DFT results

hybrid DFT (HSE06) predicts that S1 Se3 Sn2(10-1) in P-1, no. 2 (outermost layer Se (out of Sn2Se3), subsurface S, Sn2Se2 (out of Sn2Se3) and Sn2Se3, from the bulk band edges) has an electron affinity of 5.82 eV.
DFT (r2SCAN) gives B1 O2 Se1 Y1(130) in Cmc21, no. 36 (outermost layer Se, subsurface O, from the bulk band edges) an electron affinity of 3.51 eV.
DFT (r2SCAN) gives Al1 Cu2 Ga1 Se4(001) in I-4, no. 82 (outermost layer a half-occupied layer of CuGa, subsurface 2 Se, from the bulk band edges) an electron affinity of 4.20 eV.
hybrid DFT (HSE06) predicts that C32H28CaO14PbS4(010) in C2/m, no. 12 (outermost layer 2 O (out of C2O2), subsurface S (out of C2S), 2 H, 2 C (out of C2S), 2 C, 2 H, 2 C (out of C2O2) and 2 C, from the bulk band edges) has an electron affinity of 4.49 eV.
hybrid DFT (HSE06) predicts that B12 Be1 C2(10-14) in R-3m, no. 166 (outermost layer 3 B, subsurface 3 B and C, from the bulk band edges) has an electron affinity of 5.13 eV.
DFT (r2SCAN) predicts that Ag1 P1 S1(010) in Pnma, no. 62 (outermost layer Ag1 P1 S1, subsurface Ag1 P1 S1, from the bulk band edges) has an electron affinity of 4.81 eV.
hybrid DFT (HSE06) gives O3 Pd1 Sr1(110) in C2221, no. 20 (outermost layer Sr, subsurface O, from the bulk band edges) an electron affinity of 3.51 eV.
hybrid DFT (HSE06) gives the (110) surface of CuInSiTe4 in I-4 (ending in Te over Si, from the bulk band edges) an electron affinity of 3.83 eV.
DFT (r2SCAN) gives the (001) surface of Ba2Ge in Pnma (ending in Ba over Ge, from the bulk band edges) an electron affinity of 1.77 eV.
hybrid DFT (HSE06) gives CuAu-type copper indium sulfide(112) (outermost layer S, subsurface CuIn, from the bulk band edges) an electron affinity of 4.67 eV. Measurements on CuInS2 (chalcopyrite, I-42d) find an electron affinity of 4.04 eV.
r2SCAN+U gives the (111) surface of BaCaCrF7 in P2/c (ending in 4 F over 3 F, from the bulk band edges) an electron affinity of 2.83 eV.
hybrid DFT (HSE06) predicts that B1 K1 N2 Na2(101) in I4/mmm, no. 139 (outermost layer a half-occupied layer of K, subsurface Na, from the bulk band edges) has an electron affinity of -0.64 eV.
DFT (r2SCAN) predicts that the (10-11) surface of Zr2Ru3Sb2 in R3m (ending in Sb over Ru, Zr, Ru, Sb and Ru, from the bulk band edges) has an electron affinity of 3.44 eV.
hybrid DFT (HSE06) predicts that K2 Pd1 Se2(001) in Immm, no. 71 (outermost layer K, subsurface PdSe2, from the bulk band edges) has an electron affinity of 1.19 eV.
r2SCAN+rVV10 predicts that the (0001) surface of GeSb4Se7 in P-3m1 (ending in Se over Sb, Se and Sb, from the bulk band edges) has an electron affinity of 4.85 eV.
DFT (r2SCAN) gives copper hydrogen phosphate(10-11) in R-3, no. 148 (outermost layer CuHO2, subsurface O and O, from the bulk band edges) an electron affinity of 5.94 eV.